With HSE06, we obtain for As on Ga's site next to a vacancy of Ga in zinc-blende GaAs [F-43m] (charge -2, spin 1/2, about Cs symmetry, nucleus: As with 3 Ga at 2.47 to 2.51 Å and 1 As at 2.54 Å, 4.19 Å from the atom with the most spin, mean of 2 alike) a quadrupole coupling constant e²qQ/h of ⁷⁵As of 118 MHz, a η of 0.29, a spin density integrated over the atom's Voronoi cell of 0.148 electrons, a N_s↑ − N_s↓ in the atom's PAW sphere of 0.009 electrons and an integrated p spin density inside the atomic PAW sphere of 0.071 electrons.